Simulation summary

PBEsol run on Ag2SnTe3 (space group Cmc21, No. 36), (100) surface plane, 20.2 Å thick film finished: surface energy σ = 0.19 J m-2
r²SCAN run on Pt2Pd3Zn2 (space group C2/m, No. 12), (100) surface plane, 8.7 Å thick film finished: surface energy σ = 1.80 J m-2
PET-MAD-S 1.6 (machine-learned potential) run on BaCaTe4 (space group P4/nbm), (100) surface, 10.3 Å film finished: surface energy σ = 0.42 J m-2
SevenNet-l3i5 (machine-learned potential) run on Cs2PdAuO4 (space group Amm2, No. 38), (010) surface plane, 13.0 Å thick film finished: surface energy σ = 0.16 J m-2
r²SCAN run on Al5P3As2 (space group C2, No. 5), (100) surface plane, 13.2 Å thick film finished: surface energy σ = 1.62 J m-2
PET-OMAD-S (machine-learned potential) run on LaPdGaAl (space group R3m), (11-20) surface, 4.2 Å film finished: surface energy σ = 1.20 J m-2
HSE06 run on SrN6 (space group Fddd, No. 70), (010) surface plane, 14.4 Å thick film finished: surface energy σ = 0.31 J m-2
r²SCAN run on Ti4SnPN2 (space group P-6m2, No. 187), (11-20) surface plane, 7.8 Å thick film finished: surface energy σ = 1.76 J m-2
r²SCAN run on Ba2CuO4 (space group I4/mmm, No. 139), (001) surface plane, 19.1 Å thick film (remark: doubtful) finished: surface energy σ = 0.40 J m-2
HSE06 run on AuAg3 (space group Cmcm, No. 63), (110) surface plane, 9.9 Å thick film (remark: doubtful: it includes the strain energy of another functional's geometry) finished: surface energy σ = 1.01 J m-2
SevenNet-l3i5 (machine-learned potential) run on ScPtNiGa (space group P63mc, No. 186), (11-20) surface plane, 10.4 Å thick film finished: surface energy σ = 1.26 J m-2
r²SCAN run on Sc2Cu2Sn (space group Cmmm, No. 65), (110) surface plane, 7.9 Å thick film finished: surface energy σ = 1.56 J m-2
HSE06 run on HfZrAg2 (space group P4mm), (110) surface, 4.8 Å film (remark: doubtful: it includes the strain energy of another functional's geometry) finished: surface energy σ = 1.61 J m-2
HSE06 run on In5Sn (space group R32, No. 155), (10-10) surface plane, 8.2 Å thick film (remark: doubtful: it includes the strain energy of another functional's geometry) finished: surface energy σ = 0.36 J m-2
MACE-MPA-0 (machine-learned potential) run on Ca8Ga2Si (space group C2/m, No. 12), (100) surface plane, 8.5 Å thick film finished: surface energy σ = 0.64 J m-2
r²SCAN run on Sc2PdCu2 (space group P4/mbm, No. 127), (101) surface plane, 12.3 Å thick film finished: surface energy σ = 1.41 J m-2
HSE06 run on SrPdF6 (space group R-3m, No. 166), (11-20) surface plane, 7.3 Å thick film finished: surface energy σ = 0.15 J m-2
r²SCAN run on ZrPdSn (space group Pnma, No. 62), (001) surface plane, 11.8 Å thick film (remark: doubtful: it includes the strain energy of another functional's geometry) finished: surface energy σ = 1.54 J m-2
HSE06 run on PtSbSe (space group Pmn21), (010) surface, 5.2 Å film (remark: doubtful: it includes the strain energy of another functional's geometry) finished: surface energy σ = 1.22 J m-2
optB88-vdW run on BaLaNO (space group Pca21, No. 29), (100) surface plane, 3.7 Å thick film (remark: doubtful: it includes the strain energy of another functional's geometry) finished: surface energy σ = 0.84 J m-2
HSE06 run on Hf4AuGeN2 (space group P-6m2, No. 187), (11-20) surface plane, 4.8 Å thick film (remark: doubtful: it includes the strain energy of another functional's geometry) finished: surface energy σ = 1.83 J m-2
r2SCAN+rVV10 run on Sc2CrF8 (space group C2/m), (110) surface, 5.1 Å film finished: surface energy σ = 0.75 J m-2
MS-PBEl run on Na2CdSTe (space group P3m1, No. 156), (11-20) surface plane, 6.8 Å thick film (remark: doubtful: it includes the strain energy of another functional's geometry) finished: surface energy σ = 0.32 J m-2
PET-OMat-S (machine-learned potential) run on Ca4PdAu2Ag (space group R-3m), (11-20) surface, 7.6 Å film finished: surface energy σ = 0.53 J m-2
HISS+SOC run on TiNb2Mo3 (space group Amm2, No. 38), (010) surface plane, 4.6 Å thick film (remark: doubtful: it includes the strain energy of another functional's geometry) finished: surface energy σ = 2.80 J m-2
WC run on Ti4MoN4 (space group I4/m), (101) surface, 10.7 Å film (remark: doubtful: it includes the strain energy of another functional's geometry) finished: surface energy σ = 2.85 J m-2
PET-OMat-S (machine-learned potential) run on Cd2SnSiAs4 (space group I-4, No. 82), (100) surface plane, 12.0 Å thick film finished: surface energy σ = 0.54 J m-2
HSE06 run on Ti2Co (space group I4/mmm, No. 139), (001) surface plane, 9.5 Å thick film (remark: doubtful: it includes the strain energy of another functional's geometry) finished: surface energy σ = 2.35 J m-2
HSE06 run on ScCo6Ge4Si2 (space group P6/mmm, No. 191), (10-11) surface plane, 3.7 Å thick film (remark: doubtful: it includes the strain energy of another functional's geometry) finished: surface energy σ = 1.88 J m-2
SevenNet-0 (machine-learned potential) run on YSc2Pd3 (space group P4/mmm, No. 123), (110) surface plane, 9.4 Å thick film finished: surface energy σ = 0.84 J m-2
HSE06 run on TiNbGe (space group P-62m, No. 189), (10-10) surface plane, 5.9 Å thick film (remark: doubtful: it includes the strain energy of another functional's geometry) finished: surface energy σ = 2.58 J m-2
HSE06 run on CaAgSb (space group Pnma), (010) surface, 4.6 Å film (remark: doubtful: it includes the strain energy of another functional's geometry) finished: surface energy σ = 0.72 J m-2